Computed values

[DFT-r2SCAN] rhombohedral In3ScS6 (R-3), -0.5% (10-10) biaxial strain (remark: doubtful): hole mass (harmonic mean over directions) = 0.935 m_e
[DFT-PBEsol] orthorhombic Lu3CAs (Cmcm) (remark: without LO-TO splitting): highest zone-center phonon frequency = 479 cm-1
[DFT-PBEsol] Ni2Co3Ga (Cmmm): density = 9.213 g/cm³, mean distance to the nearest neighbour = 2.425 Å, lattice constant a = 3.455 Å, lattice constant b = 10.49 Å, lattice constant c = 3.619 Å, mean distance from the Ni site to its 8 nearest neighbours = 2.460 Å
[DFT-r2SCAN] TiCr2NbO8 (C222), on the lattice of TiV2NbO8: net magnetic moment = 0.4 μB/atom
[EAM (force field)] monoclinic Ag10AuPt (Cm): volume = 17 Å³/atom
[DFT-HSE06] rhombohedral HgRh3La2 (R-3m): density of states within about 0.2 eV of the Fermi level = 0.512 states/eV per atom, shear modulus (Hill average) = 35.50 GPa, Young's modulus (Hill average) = 96.44 GPa, elastic constant C11 = 158.1 GPa, elastic constant C12 = 55.14 GPa, elastic constant C13 = 107.0 GPa
[PET-MAD-S 1.6 (machine-learned potential)] trigonal Ga2AlIn3N3Sb3 (P31m): bulk modulus = 70 GPa
[GLLB-SC] tetragonal Ga3BP4 (I-42m): calculated band gap = 1.9 eV
[WC] trigonal Sn3SeTe2 (P-3m1), -1% [0001] uniaxial strain: volume = 29 Å³/atom
[DFT-r2SCAN] tetragonal PdTi4 (I4/mmm): density of states within about 0.2 eV of the Fermi level = 1.275 states/eV per atom
[PET-MAD-S 1.6 (machine-learned potential)] orthorhombic Ga2In3NSb4 (Imm2): lowest optical phonon at the zone centre (negative if imaginary) = -189.8 cm⁻¹
[r2SCAN-L] rhombohedral SnGeBi4Se8 (R3m): volume = 32 Å³/atom
[GW (G0W0 from r2SCAN)] triclinic GaHgCl4 (P-1), -2.4% [100] uniaxial strain: calculated smallest direct gap = 5.355 eV
[DFT-r2SCAN] cubic CN (F-43m): density = 3.441 g/cm³, mean distance to the nearest neighbour = 1.598 Å, lattice constant a = 3.690 Å, shortest distance from C to another atom = 1.598 Å
[GW (G0W0 from HSE06)] double perovskite AgCs2AsCl6: calculated band gap = 2.5 eV
[LDA+SOC] CaPtPd2 (P4/mmm) (remark: doubtful: it includes the strain energy of another functional's geometry): formation energy = -0.5 eV/atom
[DFT-r2SCAN] tetragonal SnSmO (P4/nmm): net magnetic moment = 1.8 μB/atom
[DFT (LDA)] tetragonal Co5V4Nb (P4/mmm), in the unit cell of NbV4Rh5: density of states within about 0.2 eV of the Fermi level = 1.419 states/eV per atom
[WC] triclinic ZnHgCd2S4 (P1): hole mass (harmonic mean over directions) = 0.309 m_e, energy relative to the Pm order with 62% unlike pairs = -2.553 meV/atom
[PET-MAD-S 1.6 (machine-learned potential)] hexagonal In5PdY3 (P-62m): elastic constant C44 = 54.11 GPa, Poisson's ratio (Hill average) = 0.266, longitudinal speed of sound in a polycrystal = 4.208 km/s, transverse speed of sound in a polycrystal = 2.374 km/s, elastic Debye temperature = 272.1 K
[optB86b-vdW+SOC] tetragonal InNi2Cu (I-4m2), in the unit cell of PtNi2In: density of states within about 0.2 eV of the Fermi level = 0.649 states/eV per atom, largest spin moment on one atom = 0.000 μB
[DFT-r2SCAN] orthorhombic CuBaSi2 (Cmcm): formation energy = -0.3 eV/atom
[PET-OMat-S (machine-learned potential)] orthorhombic Cu5Rh (Amm2): shear modulus (Hill average) = 50.06 GPa, Young's modulus (Hill average) = 135.8 GPa, energy relative to the C2/m structure = 16.98 meV/atom, Poisson's ratio (Hill average) = 0.357, longitudinal speed of sound in a polycrystal = 4.876 km/s, transverse speed of sound in a polycrystal = 2.301 km/s
[DFT-PBEsol] trigonal IrLiRbF6 (P312): elastic constant C44 = 12.98 GPa, largest spin moment on one atom = 0.557 μB, Poisson's ratio (Hill average) = 0.330, longitudinal speed of sound in a polycrystal = 2.993 km/s, transverse speed of sound in a polycrystal = 1.508 km/s, elastic Debye temperature = 197.6 K